Simulation summary

Calculations on the YSeF(10-10) surface in P6_3/mmc (thickness t = 3.5 Å) with r2SCAN yield an ionization potential of 5.9 eV. Calculations on the (11-20) surface of CsLaTe2 in R-3m (14.1 Å film) with BEEF-vdW yield an ionization potential of 4.4 eV. With LDA, we obtain for the ordered Cd0.8Zn0.2Se(11-20) surface in R3m (thickness t = 8.5 Å) an ionization potential of 5.8 eV. Calculations on the NaO(11-20) surface in P6_3/mmc (thickness t = 9.2 Å) with HISS yield an ionization potential of 4.8 eV.